Computed values

(010)-oriented Zr3Zn4In2 surface (No. 12), 8.8 Å thick layer
functional: PBEsol
E_surf: 1.58 J/m^2

TaV2Co5 (I4/mmm), (100) surface, 9.0 Å film
functional: HSE06
remark: doubtful: it includes the strain energy of another functional's geometry
E_surf: 3.27 J/m^2

(110)-oriented MoRuAl surface (No. 107), 10.4 Å thick layer
functional: PBEsol
E_surf: 2.67 J/m^2

Ca6ZnAl (I4/mmm), (100) surface, 7.9 Å film
functional: WC
remark: doubtful: it includes the strain energy of another functional's geometry
E_surf: 0.77 J/m^2